Relaxed structures from a DFT study of interstitial H near the interface of Al2O3 on 4H-SiC(0001)

They can include metastable forms and reference structures, such as a clean host or a free molecule. Learned potentials proposed many of the starting structures, and made any amorphous part.

A periodic cell (Al50C75H5O81Si75, charge +1), relaxed in r2SCAN:
286
Lattice="11.0974 0 0 -0.4268 11.0892 0 0.2194 0.2714 24.2736" pbc="T T T"
C 8.17 0.775 0.113
C 7.34 3.735 0.142
C 4.262 4.426 0.105
C 5.157 1.457 0.241
C 10.325 3.062 0.212
C 6.476 6.64 0.208
C 0.431 8.189 0.205
C 5.576 9.608 0.176
C 0.051 0.072 0.29
Si 5.626 3.229 0.349
C 3.423 7.498 0.276
C 8.668 8.895 0.259
C 2.582 10.461 0.287
C 2.201 2.315 0.371
C 1.294 5.219 0.374
C 9.45 5.959 0.422
Si 6.49 0.232 0.8
Si 8.613 2.487 0.774
Si 4.74 6.188 0.757
Si 6.885 8.385 0.789
Si 0.447 1.818 0.89
Si 7.718 5.448 0.897
Si 1.696 7.001 0.868
Si 3.915 9.192 0.906
Si 0.864 9.878 0.886
Si 8.995 10.66 0.855
Si 3.471 1.057 0.989
Si 2.622 4.024 0.998
Si 10.698 4.723 1.047
Si 9.907 7.683 0.986
H 5.18 3.524 1.958
C 6.454 0.284 2.716
C 8.584 2.513 2.708
C 4.727 6.2 2.703
C 6.895 8.422 2.711
C 3.464 1.05 2.833
C 0.48 1.79 2.781
C 2.618 4.005 2.847
C 7.716 5.452 2.784
C 1.743 6.951 2.776
C 9.872 7.691 2.84
C 3.88 9.191 2.778
C 0.904 9.909 2.777
C 9.012 10.654 2.753
C 10.708 4.728 2.878
C 5.568 3.264 2.956
Si 1.74 0.539 3.427
Si 9.857 1.289 3.396
Si 6.901 1.992 3.376
Si 8.987 4.223 3.436
Si 3.035 5.746 3.426
Si 8.154 7.194 3.411
Si 5.174 7.937 3.363
Si 2.175 8.676 3.419
Si 10.288 9.426 3.423
Si 7.307 10.146 3.379
Si 4.331 10.894 3.423
Si 3.848 2.756 3.528
Si 0.895 3.499 3.466
Si 6.019 5.028 3.458
Si 0.051 6.466 3.466
C 1.748 0.544 5.312
C 9.857 1.295 5.294
C 6.87 2.023 5.278
C 0.901 3.503 5.339
C 8.995 4.238 5.321
C 6.014 5.002 5.329
C 3.037 5.73 5.318
C 0.048 6.463 5.339
C 8.149 7.201 5.301
C 5.166 7.939 5.273
C 2.179 8.677 5.309
C 10.288 9.43 5.308
C 7.298 10.154 5.278
C 4.315 10.899 5.307
C 3.873 2.762 5.374
Si 6.449 0.294 5.926
Si 0.468 1.775 5.947
Si 8.571 2.516 5.939
Si 5.601 3.264 5.947
Si 9.858 7.702 5.939
Si 6.869 8.433 5.927
Si 3.888 9.169 5.934
Si 0.898 9.907 5.943
Si 9.002 10.656 5.926
Si 3.452 1.028 5.959
Si 2.6 4.008 5.971
Si 10.709 4.735 5.956
Si 7.727 5.484 5.95
Si 4.738 6.23 5.952
Si 1.755 6.956 5.957
C 6.441 0.295 7.807
C 3.457 1.036 7.83
C 0.474 1.774 7.826
C 8.566 2.517 7.823
C 5.607 3.267 7.824
C 2.607 4.003 7.844
C 10.712 4.734 7.835
C 7.733 5.487 7.823
C 4.741 6.225 7.832
C 1.754 6.949 7.838
C 9.859 7.705 7.812
C 6.865 8.434 7.813
C 3.884 9.172 7.826
C 0.903 9.902 7.824
C 9.001 10.658 7.808
Si 5.172 1.536 8.443
Si 10.717 11.131 8.446
Si 8.136 0.788 8.451
Si 2.185 2.273 8.465
Si 10.279 3.001 8.451
Si 7.31 3.777 8.473
Si 4.321 4.496 8.461
Si 1.322 5.225 8.477
Si 9.436 5.987 8.461
Si 6.455 6.709 8.474
Si 3.458 7.45 8.474
Si 0.468 8.176 8.464
Si 8.572 8.931 8.45
Si 5.591 9.66 8.472
Si 2.604 10.407 8.471
C 8.114 0.783 10.344
C 5.172 1.552 10.31
C 10.267 2.988 10.33
C 9.453 6.003 10.329
C 8.567 8.939 10.327
C 10.722 11.118 10.328
C 2.192 2.28 10.371
C 7.318 3.799 10.383
C 4.323 4.489 10.351
C 1.324 5.207 10.376
C 6.461 6.704 10.358
C 3.45 7.444 10.368
C 0.477 8.165 10.356
C 5.58 9.655 10.376
C 2.605 10.422 10.371
Si 0.469 1.762 10.918
Si 8.55 2.505 10.911
Si 5.618 3.268 10.938
Si 8.992 10.658 10.921
Si 6.401 0.295 10.992
Si 3.484 1.065 10.973
Si 2.618 4.004 10.962
Si 10.687 4.73 10.957
Si 4.758 6.22 10.966
Si 1.745 6.921 10.981
Si 9.853 7.725 10.974
Si 6.869 8.425 11.012
Si 3.873 9.165 10.975
Si 0.901 9.884 10.964
Si 7.783 5.543 11.051
H 0.496 1.713 12.393
O 10.587 4.676 12.54
H 4.724 6.193 12.457
O 6.179 0.346 12.622
O 3.629 1.155 12.65
O 8.43 2.448 12.571
O 5.606 3.201 12.607
O 2.767 4.02 12.641
O 1.827 6.874 12.644
O 9.744 7.904 12.627
O 6.906 8.293 12.611
O 3.751 9.256 12.627
O 0.883 9.691 12.61
O 9.072 10.743 12.554
O 8.006 5.704 12.682
Al 4.247 10.833 13.485
Al 4.007 2.912 13.574
Al 8.115 7.441 13.568
Al 9.352 4.13 13.668
Al 2.005 8.494 13.685
Al 10.17 9.449 13.699
Al 9.567 1.064 13.757
Al 6.904 2.375 13.763
Al 2.552 5.442 13.932
O 10.324 2.642 14.142
O 10.492 11.142 14.412
O 7.965 1.041 14.613
O 5.145 1.965 14.643
O 7.737 3.782 14.603
O 8.697 8.93 14.623
O 2.713 10.162 14.609
O 3.935 4.414 14.73
O 2.878 7.105 14.733
O 0.467 8.755 14.78
O 2.045 1.718 14.878
Al 1.107 11.093 14.866
O 1.265 4.578 14.964
Al 0.707 2.832 15.054
O 9.759 5.259 15.053
O 5.15 10.479 15.146
O 7.616 6.841 15.246
Al 7.936 5.156 15.729
Al 6.691 11.189 15.78
Al 0.135 5.518 15.976
Al 3.822 9.633 16.07
Al 4.747 1.389 16.247
Al 8.147 8.399 16.221
Al 4.446 4.417 16.412
Al 2.847 7.181 16.489
O 10.959 2.408 16.634
O 0.983 6.903 16.646
Al 0.377 8.63 16.601
O 0.594 10.696 16.61
O 6.236 4.41 16.758
O 4.538 8.023 16.817
O 6.404 1.389 16.9
O 2.316 8.9 16.861
O 7.368 10.025 16.906
O 3.47 11.141 17.036
O 4.065 2.795 17.129
O 9.705 8.468 17.153
O 8.881 5.074 17.318
O 3.263 5.555 17.266
Al 0.232 0.955 17.545
O 0.338 4.721 17.634
Al 6.854 2.964 17.671
Al 10.032 3.586 17.745
O 7.3 7.46 17.721
Al 1.918 10.463 17.858
O 8.528 2.628 18.077
Al 5.635 7.793 18.189
Al 8.661 6.496 18.349
O 1.836 1.129 18.378
Al 1.875 5.193 18.393
O 9.663 11.236 18.543
Al 3.284 2.132 18.561
O 0.579 9.095 18.618
Al 7.118 10.323 18.684
O 5.543 9.489 18.892
Al 9.899 9.096 18.966
O 10.617 2.644 19.242
O 2.388 3.578 19.187
O 6.174 3.468 19.348
Al 9.153 1.476 19.391
O 9.835 7.26 19.419
O 2.685 10.026 19.363
O 4.603 1.198 19.469
O 5.367 6.466 19.498
O 7.365 0.823 19.564
O 8.19 9.317 19.613
O 1.688 6.461 19.666
Al 4.305 10.48 19.666
O 8.154 5.521 19.76
Al 1.78 8.438 19.821
Al 6.49 5.128 19.911
Al 1.023 2.836 20.078
Al 5.939 2.041 20.419
O 3.385 8.143 20.596
Al 9.454 6.301 20.907
O 1.51 1.364 21.027
Al 4.434 6.901 21.024
O 10.211 9.703 20.959
O 9.618 1.165 21.2
O 0.724 4.176 21.179
Al 1.504 5.834 21.4
Al 8.521 9.189 21.403
O 4.514 10.338 21.436
Al 11.155 0.267 21.483
O 1.372 9.091 21.52
O 4.401 2.556 21.594
O 3.416 5.489 21.564
O 11.035 6.846 21.738
O 8.299 7.398 21.713
O 7.211 2.344 21.783
O 6.484 5.15 21.759
O 5.731 7.878 21.842
O 9.306 4.688 21.984
Al 3.03 9.33 22.033
O 7.269 10.356 21.969
Al 2.968 1.42 22.108
Al 8.262 0.935 22.367
Al 7.725 3.968 22.423
Al 3.844 4.056 22.539
Al 6.893 6.788 22.548
Al -0.004 8.532 22.521
Al 5.752 9.595 22.477
Al 10.889 4.183 22.719
O 2.759 10.956 23.04
O 0.398 0.362 23.14
O 3.528 8.047 23.127
O 9.367 9.152 23.121
O 2.574 2.795 23.168
O 1.263 5.244 23.214
H 5.294 1.546 23.436
H 9.721 6.278 23.608

A periodic cell (Al50C75H5O81Si75, charge +1), relaxed in r2SCAN:
286
Lattice="11.0974 0 0 -0.4268 11.0892 0 0.2194 0.2714 24.2736" pbc="T T T"
C 8.165 0.782 0.116
C 10.313 3.068 0.213
C 7.299 3.731 0.208
C 4.272 4.423 0.161
C 6.469 6.64 0.219
C 0.417 8.198 0.194
C 5.571 9.612 0.173
C 0.041 0.078 0.287
C 5.162 1.498 0.307
C 3.413 7.502 0.272
C 8.659 8.9 0.257
C 2.572 10.46 0.27
C 2.199 2.316 0.354
C 1.269 5.231 0.354
C 9.444 5.965 0.424
Si 4.726 6.181 0.749
Si 6.476 0.247 0.794
Si 8.594 2.505 0.781
Si 5.598 3.248 0.826
Si 1.682 7.015 0.843
Si 6.877 8.387 0.783
Si 8.985 10.669 0.849
Si 0.444 1.828 0.868
Si 2.611 4.045 0.919
Si 7.716 5.434 0.894
Si 3.91 9.195 0.891
Si 0.856 9.885 0.87
Si 3.479 1.051 0.96
Si 10.689 4.726 1.039
Si 9.897 7.687 0.979
C 6.463 0.282 2.72
C 8.599 2.512 2.719
C 4.716 6.215 2.707
C 6.898 8.427 2.708
C 3.46 1.008 2.81
C 0.505 1.809 2.772
C 5.589 3.244 2.75
C 2.64 4.037 2.796
H 3.722 4.308 2.835
C 7.726 5.456 2.784
C 1.715 6.987 2.76
C 9.866 7.696 2.836
C 3.88 9.185 2.77
C 0.897 9.919 2.767
C 9.019 10.662 2.751
C 10.734 4.731 2.876
Si 1.74 0.537 3.421
Si 9.866 1.295 3.394
Si 6.901 2.007 3.367
Si 8.995 4.221 3.432
Si 6.021 4.984 3.401
Si 3.009 5.879 3.447
Si 8.149 7.194 3.407
Si 5.185 7.944 3.361
Si 2.171 8.705 3.412
Si 10.286 9.43 3.417
Si 7.313 10.151 3.377
Si 4.349 10.876 3.413
Si 3.962 2.642 3.477
Si 0.891 3.496 3.489
Si 0.038 6.478 3.464
C 1.754 0.544 5.306
C 9.869 1.294 5.292
C 6.881 2.02 5.274
C 3.896 2.758 5.32
C 0.914 3.503 5.338
C 9.005 4.237 5.316
C 6.014 4.986 5.29
C 3.033 5.74 5.308
C 0.05 6.466 5.336
C 8.151 7.201 5.298
C 5.172 7.94 5.269
C 2.181 8.68 5.303
C 10.292 9.429 5.303
C 7.306 10.153 5.277
C 4.323 10.895 5.298
Si 6.458 0.293 5.92
Si 3.461 1.022 5.944
Si 0.476 1.769 5.947
Si 8.579 2.514 5.933
Si 5.619 3.26 5.931
Si 2.617 4.005 5.946
Si 7.727 5.479 5.932
Si 4.752 6.226 5.933
Si 9.857 7.704 5.936
Si 6.875 8.434 5.924
Si 3.894 9.168 5.93
Si 0.9 9.907 5.94
Si 9.008 10.656 5.924
Si 10.712 4.739 5.955
Si 1.749 6.966 5.961
C 6.446 0.292 7.801
C 3.464 1.038 7.814
C 0.481 1.774 7.822
C 8.572 2.515 7.817
C 5.611 3.264 7.809
C 2.619 4 7.821
C 10.718 4.732 7.829
C 7.734 5.483 7.809
C 4.747 6.221 7.815
C 1.758 6.949 7.834
C 9.862 7.704 7.808
C 6.87 8.433 7.809
C 3.889 9.171 7.819
C 0.907 9.901 7.819
C 9.006 10.657 7.805
Si 8.141 0.786 8.447
Si 5.178 1.535 8.434
Si 10.283 2.998 8.447
Si 4.33 4.494 8.45
Si 8.576 8.93 8.448
Si 10.722 11.129 8.444
Si 2.192 2.272 8.455
Si 7.313 3.774 8.464
Si 1.33 5.222 8.467
Si 9.438 5.985 8.454
Si 6.46 6.707 8.464
Si 3.465 7.448 8.465
Si 0.47 8.176 8.462
Si 5.596 9.659 8.467
Si 2.609 10.406 8.463
C 8.118 0.781 10.338
C 5.176 1.549 10.301
C 10.271 2.985 10.325
C 4.327 4.487 10.34
C 9.455 6 10.321
C 6.464 6.701 10.347
C 8.572 8.937 10.322
C 10.727 11.116 10.324
C 2.199 2.279 10.359
C 7.32 3.795 10.375
C 1.329 5.203 10.366
C 3.455 7.441 10.359
C 0.481 8.161 10.351
C 5.584 9.653 10.369
C 2.609 10.42 10.362
Si 0.475 1.761 10.912
Si 8.552 2.502 10.907
Si 5.62 3.265 10.933
Si 8.995 10.655 10.918
Si 6.405 0.293 10.987
Si 3.488 1.063 10.965
Si 2.624 4.001 10.956
Si 10.69 4.727 10.951
Si 7.785 5.539 11.043
Si 4.763 6.218 10.958
Si 1.75 6.918 10.974
Si 9.855 7.721 10.971
Si 6.872 8.422 11.006
Si 3.877 9.163 10.968
Si 0.906 9.881 10.961
H 0.51 1.715 12.386
H 4.731 6.188 12.448
O 10.585 4.674 12.533
O 6.18 0.346 12.615
O 3.629 1.151 12.64
O 8.429 2.445 12.565
O 5.603 3.195 12.602
O 2.77 4.016 12.633
O 1.83 6.869 12.636
O 9.745 7.899 12.622
O 6.907 8.287 12.603
O 3.757 9.254 12.619
O 0.887 9.683 12.603
O 9.071 10.739 12.55
O 8.004 5.702 12.673
Al 4.25 10.828 13.484
Al 4.002 2.901 13.573
Al 8.113 7.435 13.566
Al 9.353 4.123 13.666
Al 2.002 8.487 13.686
Al 10.169 9.441 13.7
Al 9.568 1.055 13.758
Al 6.903 2.367 13.759
Al 2.551 5.433 13.932
O 10.326 2.634 14.133
O 10.495 11.134 14.406
O 7.963 1.034 14.608
O 5.139 1.95 14.637
O 7.736 3.776 14.594
O 8.694 8.922 14.619
O 2.713 10.154 14.602
O 3.933 4.403 14.728
O 2.875 7.096 14.73
O 0.464 8.747 14.777
O 2.049 1.714 14.867
Al 1.108 11.089 14.869
O 1.262 4.571 14.959
Al 0.707 2.824 15.051
O 9.757 5.247 15.052
O 5.155 10.462 15.136
O 7.615 6.831 15.241
Al 7.931 5.146 15.729
Al 6.688 11.181 15.778
Al 0.133 5.51 15.976
Al 3.825 9.621 16.066
Al 4.743 1.387 16.249
Al 8.144 8.39 16.22
Al 4.442 4.41 16.413
Al 2.843 7.173 16.488
O 10.958 2.397 16.627
O 0.979 6.896 16.642
Al 0.374 8.624 16.601
O 0.593 10.693 16.609
O 6.233 4.397 16.752
O 4.533 8.01 16.818
O 6.401 1.384 16.894
O 2.313 8.893 16.853
O 7.365 10.017 16.902
O 3.473 11.13 17.027
O 4.057 2.789 17.131
O 9.702 8.466 17.147
O 8.875 5.062 17.319
O 3.256 5.545 17.265
Al 0.232 0.952 17.556
O 0.337 4.71 17.631
Al 6.853 2.957 17.676
Al 10.032 3.574 17.741
O 7.292 7.449 17.717
Al 1.92 10.456 17.852
O 8.528 2.619 18.077
Al 5.627 7.78 18.195
O 1.842 1.117 18.375
Al 1.872 5.182 18.398
Al 8.641 6.476 18.356
O 9.66 11.222 18.542
Al 3.281 2.129 18.57
O 0.575 9.078 18.614
Al 7.115 10.314 18.681
O 5.54 9.481 18.888
Al 9.892 9.079 18.962
O 10.628 2.619 19.227
O 2.381 3.571 19.197
O 6.167 3.456 19.346
Al 9.15 1.464 19.391
O 9.816 7.245 19.418
O 2.685 10.01 19.354
O 4.598 1.19 19.469
O 5.358 6.455 19.504
O 7.362 0.815 19.559
O 8.185 9.308 19.612
O 1.687 6.444 19.673
Al 4.302 10.473 19.66
O 8.131 5.51 19.768
Al 1.776 8.424 19.82
Al 6.471 5.111 19.93
Al 1.014 2.835 20.092
Al 5.94 2.032 20.428
O 3.379 8.131 20.595
Al 9.427 6.289 20.915
O 1.518 1.365 21.031
Al 4.423 6.888 21.036
O 10.205 9.694 20.964
O 9.618 1.16 21.196
O 0.676 4.176 21.176
Al 1.497 5.813 21.407
Al 8.509 9.185 21.402
O 4.508 10.331 21.429
Al 11.157 0.263 21.48
O 1.365 9.086 21.513
O 4.436 2.551 21.593
O 3.42 5.471 21.593
O 11.014 6.843 21.729
O 8.277 7.395 21.715
O 7.206 2.336 21.789
O 6.432 5.138 21.778
O 5.718 7.875 21.851
O 9.242 4.687 22.016
Al 3.024 9.329 22.022
O 7.264 10.359 21.967
Al 2.994 1.435 22.098
Al 8.26 0.94 22.369
Al 7.651 3.952 22.507
Al -0.02 8.529 22.503
Al 5.747 9.597 22.474
Al 3.959 4.059 22.578
Al 6.875 6.78 22.558
Al 10.836 4.191 22.714
O 2.751 10.958 23.026
O 0.384 0.368 23.139
O 3.509 8.046 23.122
O 9.355 9.151 23.12
O 2.611 2.811 23.157
O 1.212 5.256 23.206
H 5.359 1.761 23.486
H 9.721 6.28 23.61

A periodic cell (Al50C75H5O81Si75, net moment 1 μB), relaxed in r2SCAN:
286
Lattice="11.0974 0 0 -0.4268 11.0892 0 0.2194 0.2714 24.2736" pbc="T T T"
C 4.181 4.475 -0.002
C 8.134 0.826 0.127
C 6.367 6.697 0.061
C 5.523 9.654 0.142
C 10.275 3.095 0.227
C 7.249 3.771 0.191
C 0.376 8.21 0.224
C 0.02 0.105 0.314
C 5.114 1.559 0.31
C 8.609 8.93 0.272
C 2.543 10.464 0.29
C 2.167 2.34 0.371
C 1.229 5.25 0.38
C 9.364 6.001 0.422
C 3.347 7.517 0.657
Si 6.429 0.299 0.79
Si 8.549 2.55 0.793
Si 5.53 3.339 0.795
Si 6.805 8.412 0.759
Si 0.41 1.857 0.9
Si 7.606 5.484 0.86
Si 1.615 7.021 0.922
Si 3.877 9.237 0.935
Si 0.825 9.901 0.897
Si 8.95 10.7 0.857
Si 3.437 1.081 0.981
Si 2.587 4.089 0.959
Si 10.628 4.762 1.046
Si 9.839 7.714 0.996
H 4.737 6.197 1.894
C 6.416 0.318 2.718
C 8.544 2.546 2.724
C 5.538 3.31 2.729
C 6.838 8.448 2.702
C 3.423 1.073 2.829
C 0.442 1.824 2.79
C 2.578 4.048 2.825
C 7.654 5.5 2.771
C 1.672 6.974 2.832
C 3.852 9.232 2.82
C 0.866 9.935 2.79
C 8.975 10.688 2.757
C 10.66 4.763 2.881
C 9.819 7.721 2.852
C 4.696 6.243 2.973
Si 1.708 0.573 3.426
Si 9.816 1.325 3.398
Si 6.833 2.054 3.351
Si 3.861 2.811 3.432
Si 8.936 4.262 3.423
Si 8.096 7.223 3.409
Si 5.142 7.993 3.433
Si 2.138 8.706 3.438
Si 10.248 9.456 3.426
Si 7.265 10.179 3.369
Si 4.296 10.938 3.431
Si 0.863 3.534 3.455
Si 5.984 4.995 3.462
Si 2.969 5.766 3.479
Si -0.011 6.493 3.489
C 1.718 0.571 5.315
C 9.825 1.32 5.299
C 6.835 2.047 5.271
C 3.859 2.797 5.322
C 0.871 3.529 5.337
C 8.961 4.266 5.317
C 5.99 4.998 5.342
C 8.107 7.226 5.31
C 5.138 7.978 5.326
C 2.148 8.702 5.33
C 10.255 9.454 5.316
C 7.267 10.176 5.279
C 4.285 10.928 5.317
C 2.989 5.752 5.358
C 0.004 6.488 5.361
Si 6.42 0.322 5.921
Si 3.428 1.068 5.938
Si 0.439 1.801 5.941
Si 8.535 2.541 5.928
Si 5.571 3.277 5.945
Si 9.818 7.727 5.945
Si 6.841 8.462 5.946
Si 0.867 9.934 5.946
Si 8.97 10.681 5.925
Si 2.576 4.023 5.963
Si 10.676 4.757 5.956
Si 7.692 5.502 5.952
Si 4.71 6.244 5.956
Si 1.715 6.98 5.975
Si 3.857 9.202 5.954
C 6.417 0.314 7.81
C 3.432 1.062 7.822
C 0.449 1.794 7.826
C 8.538 2.538 7.821
C 5.578 3.281 7.829
C 2.584 4.015 7.845
C 10.685 4.751 7.838
C 7.707 5.506 7.831
C 4.717 6.241 7.842
C 9.831 7.726 7.823
C 6.844 8.457 7.832
C 3.858 9.196 7.844
C 0.876 9.923 7.829
C 8.975 10.677 7.813
C 1.725 6.969 7.854
Si 8.112 0.807 8.45
Si 5.146 1.554 8.443
Si 10.252 3.018 8.446
Si 10.692 11.151 8.445
Si 2.161 2.29 8.463
Si 7.282 3.794 8.473
Si 4.297 4.51 8.464
Si 1.299 5.239 8.478
Si 9.411 6.004 8.464
Si 6.43 6.729 8.48
Si 3.434 7.468 8.478
Si 0.442 8.197 8.47
Si 8.548 8.952 8.46
Si 5.569 9.683 8.479
Si 2.578 10.431 8.469
C 8.099 0.797 10.347
C 5.152 1.563 10.313
C 10.248 3 10.325
C 9.433 6.015 10.333
C 8.55 8.953 10.337
C 10.704 11.132 10.328
C 2.174 2.291 10.373
C 7.296 3.81 10.39
C 4.304 4.501 10.359
C 1.305 5.218 10.383
C 6.44 6.721 10.366
C 3.432 7.459 10.374
C 0.459 8.18 10.363
C 5.564 9.674 10.388
C 2.586 10.437 10.371
Si 0.45 1.776 10.915
Si 8.535 2.518 10.909
Si 5.597 3.277 10.947
Si 8.978 10.67 10.924
Si 6.387 0.314 10.994
Si 3.464 1.074 10.971
Si 2.601 4.013 10.967
Si 10.666 4.739 10.955
Si 4.738 6.234 10.971
Si 1.727 6.934 10.984
Si 9.836 7.735 10.975
Si 6.852 8.44 11.023
Si 3.855 9.181 10.975
Si 0.885 9.899 10.966
Si 7.761 5.556 11.054
H 0.479 1.725 12.389
O 10.561 4.665 12.537
H 4.703 6.204 12.463
O 6.185 0.383 12.632
O 3.614 1.151 12.646
O 8.429 2.454 12.57
O 5.587 3.187 12.618
O 2.761 4.013 12.647
O 1.821 6.884 12.647
O 9.74 7.901 12.629
O 6.898 8.308 12.623
O 3.745 9.271 12.63
O 0.883 9.706 12.613
O 9.073 10.741 12.558
O 7.974 5.722 12.683
Al 4.255 10.852 13.51
Al 3.987 2.873 13.583
Al 8.105 7.434 13.569
Al 6.897 2.327 13.743
Al 9.348 4.083 13.667
Al 2.037 8.491 13.676
Al 10.18 9.432 13.699
Al 9.578 1.036 13.771
Al 2.568 5.417 13.94
O 10.332 2.613 14.142
O 10.494 11.116 14.432
O 7.973 1.014 14.61
O 5.117 1.886 14.635
O 7.729 3.75 14.592
O 8.705 8.912 14.624
O 2.739 10.147 14.625
O 3.94 4.367 14.742
O 2.913 7.078 14.727
O 0.5 8.756 14.769
O 2.052 1.684 14.863
Al 1.116 11.052 14.872
Al 0.72 2.801 15.049
O 1.272 4.548 14.952
O 9.762 5.221 15.043
O 5.185 10.43 15.151
O 7.628 6.819 15.253
Al 7.941 5.123 15.717
Al 6.719 11.153 15.788
Al 0.141 5.487 15.966
Al 3.858 9.586 16.081
Al 8.171 8.376 16.227
Al 4.763 1.341 16.265
Al 4.46 4.369 16.424
Al 2.873 7.136 16.488
O 10.987 2.373 16.625
O 0.999 6.876 16.602
Al 0.418 8.603 16.584
O 0.624 10.653 16.62
O 6.25 4.366 16.759
O 4.567 7.973 16.828
O 6.427 1.359 16.888
O 2.349 8.855 16.873
O 7.422 10.006 16.912
O 4.081 2.747 17.142
O 9.748 8.453 17.122
O 3.502 11.083 17.053
O 8.891 5.028 17.298
O 3.27 5.505 17.262
Al 0.267 0.929 17.552
O 0.355 4.694 17.619
Al 6.879 2.92 17.675
Al 10.06 3.547 17.737
O 7.341 7.451 17.736
Al 1.941 10.421 17.882
O 8.558 2.596 18.07
Al 5.658 7.754 18.217
Al 8.666 6.428 18.343
O 1.872 1.087 18.368
Al 1.899 5.122 18.4
O 9.702 11.215 18.541
Al 3.319 2.078 18.588
O 0.623 9.018 18.623
Al 7.184 10.29 18.7
Al 9.95 8.989 18.918
O 5.601 9.473 18.866
O 10.659 2.607 19.223
O 2.392 3.515 19.187
O 6.188 3.405 19.343
O 4.655 1.12 19.444
Al 9.192 1.448 19.391
O 5.431 6.373 19.45
O 9.877 7.181 19.367
O 2.658 10.017 19.422
O 7.417 0.794 19.561
O 1.697 6.4 19.649
O 8.309 9.324 19.637
O 8.194 5.45 19.749
Al 4.317 10.393 19.661
Al 1.865 8.325 19.79
Al 6.531 5.056 19.9
Al 1.044 2.778 20.108
O 3.578 8.066 20.344
Al 5.958 1.98 20.427
Al 9.51 6.22 20.878
O 1.546 1.288 21.018
Al 4.502 6.777 20.997
O 10.38 9.643 21.073
O 9.668 1.161 21.203
O 0.696 4.113 21.193
O 3.406 5.268 21.387
Al 1.538 5.746 21.386
Al 8.606 9.2 21.427
O 4.544 10.246 21.432
Al 11.184 0.263 21.525
O 4.413 2.411 21.586
O 6.02 8.043 21.594
O 1.583 8.686 21.596
O 6.479 5.211 21.729
O -0.051 6.736 21.728
O 8.474 7.392 21.68
O 7.22 2.362 21.775
O 9.257 4.656 22.007
Al 3.254 9.013 21.982
O 7.373 10.435 21.955
Al 2.992 1.268 22.138
Al 8.304 1.005 22.386
Al 7.007 6.876 22.423
Al 5.888 9.645 22.422
Al 3.835 3.927 22.506
Al 7.643 3.988 22.505
Al 0.037 8.442 22.509
Al 10.852 4.193 22.729
O 4.013 7.359 22.697
O 2.796 10.767 23.038
O 0.451 0.429 23.171
O 2.574 2.682 23.157
O 1.272 5.221 23.216
O 9.348 9.168 23.154
H 5.308 1.802 23.49
H 9.66 6.319 23.608
Si 4.706 6.621 24.129
